| crystal | case | method | remark | result |
|---|---|---|---|---|
| Si→B substitution at the CoSi2/Si(111) interface (type A) | 1.95×10¹⁴ per cm² | r2SCAN | another sort of site lies lower; a nearly equal site gives another shift; the contact is strongly strained; the reference site may not be converged; a lone dopant may differ; an idealized interface; this method failed its lab check | interface segregation energy E_seg with respect to bulk Si -0.47 eV; interfacial segregation energy relative to bulk CoSi2 -0.97 eV; partition energy ΔE_part (CoSi2 − Si) 0.50 eV |
| substitutional Te on the As site at the In0.25Ga0.75As/GaAs(001) interface | 1.56×10¹⁴ per cm² | HSE06 | - | interfacial segregation energy relative to bulk GaAs -0.07 eV; interfacial segregation energy relative to bulk In0.25Ga0.75As 0.05 eV; partition energy E_part (in In0.25Ga0.75As − in GaAs) -0.13 eV |
| Y in place of Ti at the interface of TiSi(001) on Si(111) | 1.95×10¹⁴ per cm² | r2SCAN | the contact is strongly strained; an idealized interface; this method failed its lab check | interfacial segregation energy relative to bulk TiSi -0.72 eV |
| Mg substituting for Ga or In at the In0.5Ga0.5As/InP(001) interface | 0.72×10¹⁴ per cm² | r2SCAN | - | interfacial segregation energy relative to bulk InP -0.11 eV; interfacial segregation energy relative to bulk In0.5Ga0.5As 0.07 eV |
| interstitial O at the C49-TiSi2(021)/Si(110) interface | 0.6×10¹⁴ per cm² | r2SCAN | another sort of site lies lower; the contact is strongly strained; an idealized interface; this method failed its lab check | interface segregation energy E_seg with respect to bulk Si -1.63 eV; E_interface − E_bulk(C49-TiSi2) of the dopant -3.37 eV |
| Ti5Si3(0001)/Si(111) junction with Pt replacing Ti at the interface | 1.95×10¹⁴ per cm² | r2SCAN | another sort of site lies lower; the contact is strongly strained; a lone dopant may differ; an idealized interface; this method failed its lab check | interfacial segregation energy relative to bulk Ti5Si3 -1.15 eV |
| NiGe(212)/Ge(001) interface with Si substituted for Ge | 0.78×10¹⁴ per cm² | r2SCAN | the contact is strongly strained; an idealized interface; this method failed its lab check | interface segregation energy E_seg with respect to bulk Ge -0.39 eV; interfacial segregation energy relative to bulk NiGe -0.06 eV |
| Ti5Si3(10-11)/Si(001) interface with C substituted for Si | 1.69×10¹⁴ per cm² | HSE06 | another sort of site lies lower; the contact is strongly strained; a lone dopant may differ; an idealized interface; the same calculation in r2SCAN failed its lab check | interface segregation energy E_seg with respect to bulk Si -1.14 eV; interfacial segregation energy relative to bulk Ti5Si3 -1.41 eV; partition energy ΔE_part (Ti5Si3 − Si) 0.26 eV |